Computed values

According to PBE+D3(BJ), a sheet of TaS2 (two layers, turned 180°, S over Ta) has a density of states within about 0.2 eV of the Fermi level of 0.744 states/eV per atom and a binding energy of the two layers of 0.507 J/m². According to PBE+D3(BJ), CdSiN2 (P3m1, No. 156) has a theoretical band gap of 0.00 eV. According to PBEsol, VCr (Pm-3m, No. 221) (m/n superlattice, m = 1, n = 1) has a density of states within about 0.4 eV of the Fermi level of 0.878 states/eV per atom, a Drude plasma energy (mean over directions) of 7.506 eV and a resistivity times mean free path, ρλ (mean over directions) of 5.617 10⁻¹⁶ Ω m². According to LDA, a nanosheet of SnBiSbTe4 (bilayer, one layer rotated by 180°, Te directly above Te) has a theoretical smallest direct gap of 0.677 eV. At the PBEsol level, Li2HfV (Pmmm, No. 47) shows a density of states within about 0.4 eV of the Fermi level of 0.810 states/eV per atom. At the PBEsol level, Al3Au (I4/mmm) shows an energy of formation of -0.14 eV per atom. At the LDA level, a nanosheet of titanium diselenide (bilayer, parallel stacking, Se above subsurface Se) shows a density of states within about 0.2 eV of the Fermi level of 0.294 states/eV per atom and a binding energy of the two layers of 0.314 J/m². At the PBEsol level, a nanosheet of tungsten disulphide shows an ionization potential of 5.74 eV. At the r²SCAN level, Ta2Zr2Si3Ge (Pm) (remark: doubtful: it includes the strain energy of another functional's geometry) shows an energy of formation of -0.36 eV per atom. At the PBE+D3(BJ) level, ZrSnSe4 (P2/m, No. 10) shows an energy of formation of -0.79 eV per atom. According to PBEsol, KGeSb (P63mc) (remark: doubtful: the gap is so narrow that the bands may be inverted) has a hole mass (harmonic mean over directions) of 0.229 m_e. According to rSCAN, a nanosheet of NbSSe has a density of states within about 0.2 eV of the Fermi level of 0.886 states/eV per atom.